Formula & Symmetry & System & Theory & Cleavage stress σ at an opening of 0.25 Å (unrelaxed) [GPa] & Cleavage stress σ at an opening of 0.45 Å (unrelaxed) [GPa] & Cleavage stress σ at an opening of 0.55 Å (unrelaxed) [GPa] & Cleavage stress σ at an opening of 0.65 Å (unrelaxed) [GPa] & Cleavage stress σ at an opening of 0.9 Å (unrelaxed) [GPa] & Cleavage stress σ at an opening of 1.4 Å (unrelaxed) [GPa] \\
\hline
Cu & Fm-3m & cleavage through a sheet of S on Cu sites in the (100) plane, 3.92 S per nm² or 1 per 4 primitive cells of the plane, neutral cell, cut between atomic planes 1.79 Å apart & r2SCAN & 13.5 & 16.9 & 17.2 & 16.9 & 15.0 & 9.37 \\